Computed values

We ran PBE on Ti2NbB6 [R-3m] and found that its ΔEf is -0.95 eV per atom. When Al₂GaNP₂ [P3m1] is calculated with r2SCAN+rVV10, the ΔEf is -0.60 eV per atom. We ran PBEsol on SrWS4 [I41/a] and found that its ΔEf is -0.95 eV per atom. When PtHfSi [F4̄3m] is calculated with PET-OMAD-S (machine-learned potential), the ΔEf is -1.04 eV per atom. We ran MACE-MPA-0 (machine-learned potential) on RuZrSi [F4̄3m] and found that its ΔEf is -0.41 eV per atom. When AgCaTeF [P4/nmm] is calculated with r2SCAN (remark: doubtful: it includes the strain energy of another functional's geometry), the ΔEf is -2.06 eV per atom. When ordered Hg₀.₅Zn₀.₅Se [R3m] is calculated with PBEsol, the ΔEf is -0.40 eV per atom. We ran r2SCAN on TaSi₃C₄ [P3m1] and found that its ΔEf is -0.16 eV per atom. We ran MACE-MPA-0 (machine-learned potential) on CsCl-type MgRh [Pm-3m] and found that its ΔEf is -0.47 eV per atom. We ran SevenNet-l3i5 (machine-learned potential) on Nb₂TaCN₂ [P6̄m2] and found that its ΔEf is -0.76 eV per atom. When SnAgPd₂ [P6̄m2] is calculated with vdW-DF-cx, the ΔEf is -0.15 eV per atom. When SnCuNi [P3m1] is calculated with PBEsol, the ΔEf is 0.24 eV per atom. When ordered MgTe₀.₅Se₀.₅ [Cm] is calculated with PET-OMAD-S (machine-learned potential), the ΔEf is -1.01 eV per atom. We ran MACE-MPA-0 (machine-learned potential) on Ga₃PN₂ [I4̄m2] and found that its ΔEf is -0.29 eV per atom. We ran PBEsol on Al₂PtRh [P4/mmm] and found that its ΔEf is -1.01 eV per atom. When GeSi₅ [I4̄m2] is calculated with SCAN, the ΔEf is 0.01 eV per atom.